First-principles data

| formula | symmetry | functional | result |
|---|---|---|---|
| Ca2NiGa3 | P63/mmc | r2SCAN | field gradient Vzz (Ca) 1.51 ×10²¹ V/m²; field gradient's asymmetry (Ca) 0.00; quadrupole coupling size (Ca) 1.49 MHz; highest NQR line (Ca) 0.320 MHz; field gradient Vzz (Ni) 1.71 ×10²¹ V/m²; field gradient's asymmetry (Ni) 0.00 |
| Au4Zn2Ga | Cmcm | r2SCAN | calculated band gap with spin-orbit coupling 0.00 eV |
| Cr2Pu3N6 | I4/mmm | r2SCAN | nearest neighbours (Cr–N) 1.84 Å; nearest neighbours (Pu–N) 2.22 Å |
| Sc4IrGa3 | Pmm2 | r2SCAN | shear modulus 42.5 GPa; Young's modulus 110 GPa; Poisson ratio 0.30; density 6.33 g/cm³; hydrostatic bulk modulus 86.9 GPa; universal anisotropy index 2.7 |